## amorphous SiO2 of ordinary density, built by bond switching, reaction Si-O + HF → Si-F + H-O of one molecule with one Si-O bond, at one 1.62 Å bond picked for a low transition state, with the attacked Si bonded to 4 O, and the leaving O to 2 Si at an angle of 122° to the bond, at the transition state
r2SCAN+rVV10 results
remark: the glass is a bond-switching model; the attacked bond doesn't fully break
imaginary wavenumber with the rest of the glass held still: 739 cm-1
distance from the attacked Si to the leaving O: 1.74 Å
distance from the attacked Si to the molecule's F: 1.92 Å
distance from the molecule's F to the transferred H: 1.19 Å
distance from the leaving O to the transferred H: 1.20 Å

## 2H-AlN, nearest-neighbor v_N–B_Al pair, charge +1, atom: N with 1 B at 1.53 Å and 3 Al at 1.96 to 1.98 Å, 1.5 Å from the defect
r2SCAN ΔSCF results
remark: such values missed their lab check
core-level N 1s binding-energy shift (relative to the perfect crystal): 1.27 eV
initial-state part of the N 1s shift (relative to the perfect crystal): 1.38 eV
final-state (screening) part of the N 1s shift (relative to the perfect crystal): -0.11 eV

## amorphous In-Ga-Zn oxide (In:Ga:Zn = 2:1:2), O atom (neighbours Ga at 1.85 Å (which has 4 O), Zn at 1.92 Å (4 O), Zn at 2.15 Å (4 O), Zn at 2.19 Å (4 O); 3.6 Å from the defect) at an O vacancy holding one H (charge -1; as H on metal; the missing O was bonded to 1 In, 1 Ga and 1 Zn; nearest metals Ga at 1.8 Å, Zn at 2.0 Å, In at 2.5 Å, Zn at 3.0 Å and Zn at 3.3 Å)
r2SCAN ΔSCF results
remark: not checked against measurements; a learned potential made the glass; it may ionize in a larger cell; metals trap two of the electrons, and in HSE06 such forms are almost never as stable as charge +1; includes a lasting rearrangement of the glass; without the cell's charged background, about 0.2 eV higher per unit of positive charge
core-level O 1s binding-energy shift (relative to its element's mean in the defect-free film): 0.63 eV

## CW (space group P-6m2, hexagonal), vacancy-assisted nickel migration, occupying the W lattice site, associated with a missing W atom
optB86b-vdW on r2SCAN geometries results
remark: the same calculation in r2SCAN missed its lab check
activation energy of diffusion at a fixed vacancy concentration: 2.91 eV

## amorphous Al2O3 with 7.2 OH per nm², reaction [C2H3O2]* + Mo(MeCp)(CO)2(NO) → [C2H3O2]Mo(MeCp)(CO)(NO)* + CO (Mo(MeCp)(CO)2(NO) = dicarbonyl(methylcyclopentadienyl)(nitrosyl)molybdenum) at a full inhibitor layer of acetic acid (bound by AcOH + OH* → C2H3O2* + H2O; 5.4 per nm²), less one molecule per cell,, 1.11 nm² cell
r2SCAN+rVV10 results
remark: an unconfirmed saddle; one patch of a glass that a learned potential made; the reference layer relaxed to a lower form; the slab has a lower form
Bader charge of the reacting O atom at the transition state: -1.26 e
Bader charge of the reacting Mo atom at the transition state: 1.58 e
Bader charge of the reacting C atom at the transition state: 0.98 e

## bare TiN(100), reaction [C2F3O2]* + Ru(tmm)(CO)3 → [C2F3O2]Ru(tmm)(CO)2* + CO (Ru(tmm)(CO)3 = tricarbonyl(trimethylenemethane)ruthenium) at a full inhibitor layer of CF3COOH (bound by CF3COOH → C2O2F3* + ½ H2; 5.6 per nm²), less one molecule per cell,, 1.78 nm² cell, gas at 10 Pa
transition-state theory on rev-vdW-DF2//r2SCAN+rVV10 results
remark: not checked against measurements; from a constrained structure, not a true saddle; its electronic state is in doubt; the final products' energy is unknown; with estimated vibrations
log10 of the net rate per site in s⁻¹, ignoring competing reactions (150 °C): -63.1
log10 of the net rate per site in s⁻¹, ignoring competing reactions (250 °C): -51.5
log10 of the net rate per site in s⁻¹, ignoring competing reactions (350 °C): -43.6

## SiCl* dissociation to Cl* + Si* over Si-terminated CoSi2(111)
r2SCAN+rVV10//rev-vdW-DF2 results
remark: not checked against measurements
reaction energy (each species adsorbed separately): 0.38 eV

## one adsorbed Mo atom on the bare (110) surface of InP
r2SCAN+rVV10 results
remark: this method missed its lab check on metal adatoms; the adatom is metastable, as it's lower once it enters or rearranges the surface; it lies within the top layers, so is no ordinary adatom; functionals disagree on its spin
adsorption energy from the free atom (negative if bound): -2.732 eV